Formula & Space group & Theory & Remark & Result & experiment \\
\hline
CsBaCo₄As₄ & Cmmm & r2SCAN & - & largest atomic moment 0.94 μB; magnetisation 0.00 T; size of the spin polarisation at Fermi level 0.0 %; lead of parallel spins over the best other order -13 meV per magnetic atom & - \\
osmium tetrachloride & Cmmm & r2SCAN & - & largest atomic moment 1.06 μB; magnetisation 0.00 T; lead of parallel spins over the best other order -7 meV per magnetic atom & - \\
Rb₂CrSe₂ & Ibam & r2SCAN & - & largest atomic moment 3.36 μB; magnetisation 0.00 T; lead of parallel spins over the best other order -41 meV per magnetic atom & - \\
Rh₈Zn & I4/mmm & r2SCAN & - & largest atomic moment 0.52 μB; magnetisation 0.34 T; size of the spin polarisation at Fermi level 3 %; lead of parallel spins over the best other order 6 meV per magnetic atom & - \\
iron telluride & I4̄m2 & r2SCAN & - & largest atomic moment 3.27 μB; magnetisation 0.00 T & FeTe (P4/nmm): ordered moment 2 μB (for Fe, approximate, slightly off-stoichiometric) \\
Mn₁₁ZrSi₁₆O₄₈ & C222 & r²SCAN+U+rVV10 & the magnetic order is undecided & largest atomic moment 4.40 μB; magnetisation 0.72 T & - \\
Cr2S & Fm-3m & r2SCAN & - & largest atomic moment 3.50 μB; magnetisation 0.00 T; size of the spin polarisation at Fermi level 0.0 %; lead of parallel spins over the best other order -349 meV per magnetic atom & - \\
LiSr2CoN2 & P42/mnm & r2SCAN & - & largest atomic moment 1.58 μB; magnetisation 0.22 T; lead of parallel spins over the best other order 11 meV per magnetic atom & - \\